DFT results

LAK run on CaGaGeH [P3m1], (11-20) surface, 8.3 Å film finished: calculated smallest direct gap = 0.922 eV
LDA run on MoSeTe [P6_3mc], two-dimensional (2D) nanosheet, 4L (remark: doubtful) finished: work function = 3.65 eV
PBEsol run on Zn5S4Se [Cm] finished: transverse speed of sound in a polycrystal = 2.732 km/s, elastic Debye temperature = 335.9 K
RPBE run on BaSrF2ClI [Pm] finished: calculated widest gap near the Fermi level = 4.568 eV, calculated gap between filled and empty levels = 4.568 eV
PBE run on Sn2Si3C5 [Cm] finished: lattice constant a = 10.87 Å, lattice constant b = 3.282 Å, lattice constant c = 8.097 Å
PBEsol+D3 run on In3Se2S [Cm] finished: formation energy = -0.56 eV per atom
r2SCAN+rVV10 run on Pd3PtGe4 [Pm] finished: density of states within about 0.4 eV of the Fermi level = 0.251 states/eV per atom
rVV10 run on W2Mo3S3Se7 [Cm], Cl incorporated on the S sublattice (Cl_S) (site 3 of 3), 1-in-6 replacement (remark: doubtful: it relaxed to a cell whose proportions differ from the given one's by over 8%) finished: net spin moment of the cell = 0.549 μB, largest spin moment on one atom = 0.248 μB